With r²SCAN, we obtain for Y4RhSe3 in I-43m a ΔEf of -1.8 eV atom⁻¹.
Calculations on triclinic Mo2Ga3La3O12 in P1 with r²SCAN yield a ΔEf of -2.6 eV atom⁻¹.